Ga$_2$AlAs$_3$ in #146, Cd-for-Al substitution (Cd$_\text{Al}$) (site 2 of 2), 1/4 substitution / r2SCAN / substitution energy E$_{sub}$: 1.62 eV
Hf2Zr3CrN6 in P-3m1, V substituting for Hf, 1 in 6 / r2SCAN+rVV10 (remark: doubtful: it includes the strain energy of another functional's geometry) / substitution energy E$_{sub}$: 1.21 eV